{"formula": "Ge2MnTe4", "sg": "R-3m", "case": "+1.5% biaxial strain in the (0001) plane, other dimensions held", "xc": "PBEsol+DMFT", "long-time d-shell moment in the paramagnet (maximum over sites) [Bohr magnetons]": 3.656, "max. instantaneous d moment [Bohr magnetons]": 3.799}
{"formula": "FeRhIr4", "sg": "Amm2", "xc": "PBEsol+DMFT", "long-time d-shell moment in the paramagnet (maximum over sites) [Bohr magnetons]": 1.700, "max. instantaneous d moment [Bohr magnetons]": 2.383, "quasiparticle mass enhancement": 1.951}